Computed values

Crystal, Symmetry, Functional, Remark, Formation energy [eV per atom]
Cd₂Zn₂S₃Se, P3m1, r²SCAN+D3(BJ), doubtful: it includes the strain energy of another functional's geometry, -0.86
Ga3AlN4, Cm, r²SCAN+D3(BJ), doubtful: it includes the strain energy of another functional's geometry, -0.89